Computed values

formula, symmetry, method, result
GaIr2TiLa, #119, DFT (r2SCAN), interband ε2 (0.5 eV) 50; interband ε2 (0.75 eV) 56; interband ε2 (1 eV) 34; interband ε2 (1.25 eV) 23; interband ε2 (1.5 eV) 17; interband ε2 (2 eV) 19
In4AuCu2, #166, DFT (r2SCAN), interband ε2 (0.5 eV) 68; interband ε2 (0.75 eV) 61; interband ε2 (1 eV) 49; interband ε2 (1.25 eV) 36; interband ε2 (1.5 eV) 27; interband ε2 (2 eV) 19
IrMoNb14, #123, DFT (r2SCAN), interband ε2 (0.5 eV) 86; interband ε2 (0.75 eV) 43; interband ε2 (1 eV) 28; interband ε2 (1.25 eV) 29; interband ε2 (1.5 eV) 28; interband ε2 (2 eV) 27
Zn16IrZr2, #160, DFT (r2SCAN), interband ε2 (3 eV) 21; interband ε2 (5 eV) 9.8
Y4PdAu3, Pmm2, DFT (r2SCAN), interband ε2 (3 eV) 5.7; interband ε2 (5 eV) 6.2
CuRh2O4, I41/amd, DFT (r2SCAN), interband ε2 (3 eV) 7.4; interband ε2 (5 eV) 2.8
AuPt4Y, #216, DFT (r2SCAN), interband ε2 (0.5 eV) 42; interband ε2 (0.75 eV) 32; interband ε2 (1 eV) 43; interband ε2 (1.25 eV) 32; interband ε2 (1.5 eV) 24; interband ε2 (2 eV) 19
ZnRu2Y4, #166, DFT (r2SCAN), interband ε2 (0.5 eV) 37; interband ε2 (0.75 eV) 31; interband ε2 (1 eV) 29; interband ε2 (1.25 eV) 32; interband ε2 (1.5 eV) 21; interband ε2 (2 eV) 21
RhNi2MgB, #123, DFT (r2SCAN), interband ε2 (0.5 eV) 36; interband ε2 (0.75 eV) 45; interband ε2 (1 eV) 52; interband ε2 (1.25 eV) 49; interband ε2 (1.5 eV) 43; interband ε2 (2 eV) 19
ZnNiCo2C, #123, DFT (r2SCAN), interband ε2 (0.5 eV) 31; interband ε2 (0.75 eV) 37; interband ε2 (1 eV) 32; interband ε2 (1.25 eV) 40; interband ε2 (1.5 eV) 34; interband ε2 (2 eV) 18
CsCl-type LaAs, -, r2SCAN+rVV10, interband ε2 (3 eV) 21; interband ε2 (5 eV) 14
Sc5Ni2Ir, I4/mcm, DFT (r2SCAN), interband ε2 (3 eV) 16; interband ε2 (5 eV) 7.0
CdPt2Sr2, #71, DFT (r2SCAN), interband ε2 (0.5 eV) 18; interband ε2 (0.75 eV) 26; interband ε2 (1 eV) 22; interband ε2 (1.25 eV) 13; interband ε2 (1.5 eV) 11; interband ε2 (2 eV) 10
Al2La3O7, #139, DFT (r2SCAN), interband ε2 (0.5 eV) 0.00; interband ε2 (0.75 eV) 0.42; interband ε2 (1 eV) 2.0; interband ε2 (1.25 eV) 3.6; interband ε2 (1.5 eV) 4.2; interband ε2 (2 eV) 2.1
FeTiSi2, #55, DFT (r2SCAN), interband ε2 (0.5 eV) 76; interband ε2 (0.75 eV) 42; interband ε2 (1 eV) 32; interband ε2 (1.25 eV) 25; interband ε2 (1.5 eV) 23; interband ε2 (2 eV) 19
In5IrSc6, #71, DFT (r2SCAN), interband ε2 (0.5 eV) 45; interband ε2 (0.75 eV) 47; interband ε2 (1 eV) 32; interband ε2 (1.25 eV) 23; interband ε2 (1.5 eV) 20; interband ε2 (2 eV) 18
Zn3Sn, P-1, DFT (r2SCAN), interband ε2 (0.5 eV) 72; interband ε2 (0.75 eV) 55; interband ε2 (1 eV) 54; interband ε2 (1.25 eV) 47; interband ε2 (1.5 eV) 40; interband ε2 (2 eV) 32
Ag4Ca2SrBa, #166, DFT (r2SCAN), interband ε2 (0.5 eV) 58; interband ε2 (0.75 eV) 20; interband ε2 (1 eV) 8.6; interband ε2 (1.25 eV) 5.6; interband ε2 (1.5 eV) 5.3; interband ε2 (2 eV) 8.7
RuNi2Ta2, #127, DFT (r2SCAN), interband ε2 (0.5 eV) 63; interband ε2 (0.75 eV) 50; interband ε2 (1 eV) 37; interband ε2 (1.25 eV) 26; interband ε2 (1.5 eV) 22; interband ε2 (2 eV) 23
Zn3Co4Mn2, #164, DFT (r2SCAN), interband ε2 (0.5 eV) 43; interband ε2 (0.75 eV) 23; interband ε2 (1 eV) 22; interband ε2 (1.25 eV) 21; interband ε2 (1.5 eV) 16; interband ε2 (2 eV) 15
Zr2RuIr3Si4, P-4m2, DFT (r2SCAN), interband ε2 (0.5 eV) 38; interband ε2 (0.75 eV) 34; interband ε2 (1 eV) 30; interband ε2 (1.25 eV) 21; interband ε2 (1.5 eV) 16; interband ε2 (2 eV) 15
BiMg23La6, #225, DFT (r2SCAN), interband ε2 (3 eV) 9.8; interband ε2 (5 eV) 2.8
Zn7Pd3, #12, DFT (r2SCAN), interband ε2 (3 eV) 9.1; interband ε2 (5 eV) 6.5
RhNiP, #129, DFT (r2SCAN), interband ε2 (0.5 eV) 12; interband ε2 (0.75 eV) 15; interband ε2 (1 eV) 19; interband ε2 (1.25 eV) 24; interband ε2 (1.5 eV) 29; interband ε2 (2 eV) 21
Zn3AgPt12, #123, DFT (r2SCAN), interband ε2 (3 eV) 12; interband ε2 (5 eV) 4.6
Zn2Ni3Ge, #164, DFT (r2SCAN), interband ε2 (3 eV) 7.4; interband ε2 (5 eV) 7.8
PtTe2Se2, #12, r2SCAN+rVV10, interband ε2 (0.5 eV) 15; interband ε2 (0.75 eV) 13; interband ε2 (1 eV) 12; interband ε2 (1.25 eV) 17; interband ε2 (1.5 eV) 16; interband ε2 (2 eV) 18
Ag3In, C2/m, DFT (r2SCAN), interband ε2 (0.5 eV) 33; interband ε2 (0.75 eV) 26; interband ε2 (1 eV) 20; interband ε2 (1.25 eV) 17; interband ε2 (1.5 eV) 16; interband ε2 (2 eV) 13
Cu2IrNi, #99, DFT (r2SCAN), interband ε2 (0.5 eV) 86; interband ε2 (0.75 eV) 89; interband ε2 (1 eV) 68; interband ε2 (1.25 eV) 56; interband ε2 (1.5 eV) 41; interband ε2 (2 eV) 23
Cu4Hf2ScSi4, #71, DFT (r2SCAN), interband ε2 (0.5 eV) 48; interband ε2 (0.75 eV) 23; interband ε2 (1 eV) 18; interband ε2 (1.25 eV) 17; interband ε2 (1.5 eV) 20; interband ε2 (2 eV) 22
RuIrGaAl, F-43m, DFT (r2SCAN), interband ε2 (0.5 eV) 23; interband ε2 (0.75 eV) 8.0; interband ε2 (1 eV) 4.0; interband ε2 (1.25 eV) 2.4; interband ε2 (1.5 eV) 3.1; interband ε2 (2 eV) 6.8
Sn2Pd2Rh, #36, DFT (r2SCAN), interband ε2 (0.5 eV) 72; interband ε2 (0.75 eV) 43; interband ε2 (1 eV) 23; interband ε2 (1.25 eV) 22; interband ε2 (1.5 eV) 24; interband ε2 (2 eV) 19